Ca2 Ga2 Sr1 (space group P4/mbm, tetragonal)
functional: r²SCAN
DOS near E_F (about ±0.4 eV): 0.732 states/eV per atom

Mn6 Sn6 Zr1 (space group P6/mmm, hexagonal), In atom occupying a Sn lattice site (site 2 of 3), 1 out of 18
functional: GGA-PBEsol
energy of substitution: 0.35 eV

Al2 C1 In1 (10-10) surface (space group P63/mmc, hexagonal), thickness t = 5.4 Å
functional: HISS
remark: doubtful: it includes the strain energy of another functional's geometry
surface energy σ: 0.98 J m⁻²

Au6CuIn3 (space group R-3), Pd substituting for Au (next to 5 Au, 1 Cu and 5 In), 1 in 24
functional: r²SCAN
energy of substitution: -0.50 eV